Compound, Space group, Functional, Result
Rb2TaBr4F2, C2/m, r2SCAN+rVV10, average Bader volume of Rb 27.5 Å³; average Bader volume of Ta 12.5 Å³; average Bader volume of Br 38.2 Å³; average Bader volume of F 17.8 Å³
half-Heusler TbNiSb, -, r2SCAN, single-crystal elastic constant C11 209 GPa; single-crystal elastic constant C12 44.6 GPa; single-crystal elastic constant C44 50.6 GPa
CPO2NF2, I-4, r2SCAN+rVV10, number of electrons in occupied 2p states per N atom 4.1; band center ε_2p − E_VBM of occupied N states -3.54 eV; number of electrons in occupied 2p states per F atom 5.5; band center ε_2p − E_VBM of occupied F states -4.93 eV
YAl4Sn, F-43m, r2SCAN, imaginary part of the dielectric constant due to interband transitions at 3 eV 16; imaginary part of the dielectric constant due to interband transitions at 5 eV 4.6